Compound, Space group, System, Functional, Remark, Result
2H-NbSe2, P63/mmc, +4.5% uniaxial strain along [1-100], rVV10, -, "density of states within about 0.2 eV of the Fermi level 1.027 states/eV per atom; energy relative to the unstrained cell 15.36 meV/atom; uniaxial stress, positive in tension 4.863 GPa"
calcium gold gallium germanide Ca2Au4GaGe3, P-4m2, -, r2SCAN-L, -, density of states within about 0.2 eV of the Fermi level 0.417 states/eV per atom
Cr-Co-Pd compound CrCoPd6, P4/mmm, -, HSE03, not the ground state, density of states within about 0.2 eV of the Fermi level 0.664 states/eV per atom; spin polarisation near the Fermi level -44.69 %; largest spin moment on one atom 3.607 μB
calcium lanthanum sulfide Ca3LaS4, Cmmm, -, r2SCAN-L, -, density of states within about 0.2 eV of the Fermi level 0.273 states/eV per atom